PET-OMAD-S (machine-learned potential) run on Ag2Cu3InSn2 [Pm, no. 6], at p = 4.5 GPa finished: volume = 16.7 Å³ per atom
PBE run on RbSnBr2I [P4/mmm, no. 123] finished: energy of formation = -1.19 eV per atom
PBEsol run on orthorhombic dicalcium silicide, +5.4% shear deformation between [100] and [010] (remark: without LO-TO splitting) finished: top optical phonon = 266 cm⁻¹
r2SCAN run on PdGeAs [F-43m, no. 216], in the NiGeAs lattice finished: density of states within about 0.2 eV of the Fermi level = 0.474 states/eV per atom, mean Fermi velocity = 7.413 10⁵ m/s
MACE-MPA-0 (machine-learned potential) run on PbCdSe2 [I4/mcm, no. 140] finished: volume = 26.2 Å³ per atom
MS2 run on CoPt2NiAl4 [Pm, no. 6] finished: density of states within about 0.2 eV of the Fermi level = 0.291 states/eV per atom
PBEsol run on Nb8Ni2SnSi [P422], +1.5% biaxial strain in the (110) plane finished: lattice constant a = 6.260 Å, lattice constant c = 5.126 Å, density = 8.331 g/cm³, mean distance to the nearest neighbour = 2.568 Å, shortest distance from Sn to its first shell of neighbours = 2.563 Å, longest distance from Sn to its first shell of neighbours = 2.831 Å
PBE run on YNbO4 (yttrium orthoniobate) [P-1, no. 2] finished: hole mass (harmonic mean over directions) = 1.889 m_e
optB86b-vdW run on W2C [P-31m], -0.75% biaxial strain in the (0001) plane finished: volume = 12.4 Å³ per atom
PBEsol run on Ba2MnNiO6 [P4/mmm, no. 123], -1% uniaxial strain parallel to [110] finished: calculated band gap = 0.00 eV
PW91 run on Ge2WCrTe6, freestanding sheet, strained +1.2% along both in-plane axes finished: net moment = 0.25 μB per atom
r2SCAN run on K2WCl6 (dipotassium hexachlorotungstate) [Fm-3m, no. 225], at p = 1 GPa finished: density of states at the Fermi level = 1.277 states/eV per atom
MACE-MPA-0 (machine-learned potential) run on MnB2ZrO6 [R-3, no. 148] finished: elastic constant C44 = 59.10 GPa
HSE06 run on La2ScAlO6 [C2/m, no. 12], +1.5% biaxial strain parallel to (100) finished: calculated band gap = 5.28 eV
GW (G₀W₀@PBE) run on GeHfO4 [Cmmm] finished: calculated band gap = 3.06 eV
LDA run on ordered Mg0.25Zn0.75O [P3m1, no. 156], +2% biaxial strain parallel to (0001) finished: hole mass (harmonic mean over directions) = 0.598 m_e, energy relative to the unstrained cell = 5.947 meV/atom, mean in-plane stress, positive in tension = 4.109 GPa
vdW-DF-cx run on LiYAgP2 [Pmmm, no. 47] finished: lowest optical phonon at the zone centre (negative if imaginary) = 71.18 cm⁻¹
PBE+D3(BJ) run on beta-NaFeO2-type zinc germanium dinitride, +3% shear deformation between [001] and [010] finished: mean electron mass = 0.17 electron masses
PBEsol run on GaAs (gallium(III) arsenide), (001) in-plane biaxial strain of +3%, no out-of-plane cell relaxation finished: lowest optical phonon at the zone centre (negative if imaginary) = 242.5 cm⁻¹
PBE run on willemite-II trisilicon tetranitride finished: density = 3.412 g/cm³, mean distance to the nearest neighbour = 1.756 Å, lattice constant a = 6.488 Å, shortest distance from Si to another atom = 1.756 Å [observed: Si3N4 (phase not stated): density 3.18 g/cm³ (whiskers)]
PBEsol+D3(BJ) run on Al2S3 [R3] finished: volume = 20.1 Å³ per atom
HSE06 run on Cd2BiI, freestanding sheet finished: calculated band gap = 0.22 eV
LDA run on Al3PAsSb [Imm2, no. 44] finished: calculated band gap = 0.99 eV
PBE+D3(BJ) run on ordered In0.5Ga0.5S [P-3m1, no. 164] finished: mean electron mass = 0.17 electron masses